According to r²SCAN+rVV10, a free-standing rutile (P42/mnm) GeO2(001) slab with 10 cation layers (2×2 cell, with 8 H2O taken up on each face per 78 Å² cell) (remark: not checked against measurements) has a σ_surf along the 8.81 Å cell vector (tension-positive convention) of -1.77 N/m, a surface stress σs perpendicular to the 8.81 Å cell vector (negative if compressive) of -1.76 N/m and a surface shear stress magnitude along the 8.81 Å cell vector of 0.00 N/m.